Compound & Symmetry & System & Method & Remark & Result & measured \\
\hline
sinoite (disilicon dinitride oxide) & - & -1.2% uniaxial strain along [010] & PBE0@PBE & - & theoretical band-gap energy 7.17 eV & - \\
AgCuCl2 & #156 & +2.4% biaxial strain in the (0001) plane & PBE & without LO-TO splitting & highest phonon wavenumber at q = 0 (without LO–TO splitting) 228 cm-1 & - \\
In2GaAlO6 & #187 & -0.75% biaxial strain in the (0001) plane & PBE & doubtful & reciprocal of the direction-averaged inverse hole effective mass 2.019 mₑ & - \\
4H-Ag & P63/mmc & +1.5% uniaxial strain along [1-100], other dimensions held & MACE-MPA-0 (machine-learned potential) & without LO-TO splitting & highest phonon wavenumber at q = 0 (without LO–TO splitting) 142 cm-1 & - \\
ferrous selenide & - & ultrathin sheet, -1% uniaxial strain along a shortest lattice vector & PBE & doubtful & lowest q = 0 optical phonon frequency ν_opt (minus sign if imaginary) 141.9 cm-1 & - \\
B6N5Sb & #155 & - & GFN1-xTB (tight binding) & doubtful: it relaxed to a cell whose proportions differ from the given one's by over 8% & effective mass of electrons 1.14 mₑ & - \\
NbWSe4 & #164 & - & GFN1-xTB (tight binding) & - & density of states within about 0.4 eV of the Fermi energy 0.584 states/eV per atom & - \\
Mg2TlGa & #216 & - & PBE & - & density of states within about 0.2 eV of the Fermi energy 0.394 states/eV per atom & - \\
Ga5PSb4 & #123 & at 6 GPa & r²SCAN+D4 & - & theoretical band-gap energy 0.00 eV & - \\
ZrWC & #132 & - & r²SCAN+rVV10 & doubtful: it includes the strain energy of another functional's geometry & energy per atom referenced to the Ima2 atomic arrangement 23.15 meV/atom & - \\
HfCuGe & #139 & - & PET-MAD-S 1.6 (machine-learned potential) & - & V/N 15.8 Å³ per atom & - \\
ZrWSi2 & #47 & at 9 GPa & r2SCAN & - & a-axis length 3.475 Å; cell length b 3.874 Å; unit-cell parameter c 4.528 Å; mass per unit volume 9.025 g/cm3; average nearest-neighbour interatomic distance 2.602 Å; shortest bond length from Si to its first coordination sphere 2.602 Å & - \\
HfNbCN & #160 & - & r2SCAN & - & V/N 11.5 Å³ per atom & - \\
rock-salt indium mononitride & - & - & LAK & - & ν (Hill average) 0.255; polycrystalline longitudinal sound velocity 6.095 km/s; S-wave velocity of the polycrystalline material 3.497 km/s; elastic-constant Debye temperature TD 491.4 K & InN (P63mc): Debye temperature = 674 K (300 K) \\
copper(I) gallium oxide & #99 & - & PBE+D3(BJ) & - & density of states within about 0.2 eV of the Fermi energy 0.357 states/eV per atom; average Fermi velocity 5.155 10⁵ m/s & - \\
Hg3Zn5Se8 & #6 & +2% biaxial strain in the (001) plane & PET-MAD-S 1.6 (machine-learned potential) & - & ΔE vs. the undeformed cell 5.972 meV/atom; avg. in-plane stress (+ = tension) 1.865 GPa & - \\